First-principles data

| formula | space group | system | functional | remark | result |
|---|---|---|---|---|---|
| LuRuZn2 | I4/mmm | - | r2SCAN meta-GGA | - | formation energy from the elements -0.36 eV atom⁻¹ |
| Rb3InI4 | Cmmm | - | r2SCAN meta-GGA | - | lattice constant a 10.33 Å; b 14.60 Å; cell parameter along the c axis 5.166 Å; theoretical density 3.747 g/cm3; average nearest-neighbor distance 3.615 Å |
| In5NAs3Sb | R3m, No. 160 | at 1 GPa | DFT (PBEsol) | - | V/N 26.2 A^3/atom |
| Sr2CuZnO4 | P4/mmm | - | DFT (PBEsol) | without LO-TO splitting | highest-frequency Γ mode without LO–TO splitting 749 cm⁻¹ |
| Ga7As6Bi | I-4m2, No. 119 | - | PET-MAD-S 1.6+D3(BJ) (machine-learned potential) | - | elastic constant C44 50.44 GPa; Poisson's ratio from the Hill-averaged bulk and shear moduli 0.243; longitudinal sound velocity v_l (polycrystalline) 4.412 km/s; transverse sound velocity v_t of the polycrystalline aggregate 2.569 km/s; Debye characteristic temperature from elastic data 295.7 K |
| ZrTiNiSi3 | Amm2, No. 38 | - | HSE06 hybrid DFT | - | min. optical phonon freq. at Γ (imag. as negative) 56.33 cm⁻¹ |
| chalcopyrite AgGaS2 | I-42d, No. 122 | +2.4% uniaxial deformation along [110], cell otherwise fixed | r2SCAN meta-GGA | - | min. optical phonon freq. at Γ (imag. as negative) 35.60 cm⁻¹ |
| PbRuTeO6 | P312 | at 10 GPa | r²SCAN+SOC | - | net magnetic moment μ 0.22 Bohr magnetons per atom |
| CaPb4Se5 | I4/m, No. 87 | - | HISS | - | theoretical E_g 1.60 eV |
| NS | P2_1/c, No. 14 | - | rev-vdW-DF2 | - | V/N 16.6 A^3/atom |
| Bi4As2SeS3 | Cm, No. 8 | - | DFT (PBEsol) | - | formation energy from the elements -0.24 eV atom⁻¹ |
| Au3Sn4 | C2/m, No. 12 | - | r2SCAN meta-GGA | - | Debye characteristic temperature from elastic data 136.0 K |
| NiCu2Al | P4/mmm, No. 123 | - | r2SCAN meta-GGA | - | formation energy from the elements -0.29 eV atom⁻¹ |
| PbTe | P6_3/mmc, No. 194 | -2.4% (11-20) biaxial strain | TM | - | ΔE vs. the undeformed cell 6.548 meV atom⁻¹; average in-plane stress (tensile positive) -1.070 GPa |
| CaZnPb | P6_3mc, No. 186 | at 0.5 GPa | r2SCAN meta-GGA | - | density of states within about 0.2 eV of the Fermi energy 0.094 states/eV per atom |
| SrAl2Te4 | P4/nbm, No. 125 | - | DFT (PBEsol) | without LO-TO splitting | highest-frequency Γ mode without LO–TO splitting 360 cm⁻¹ |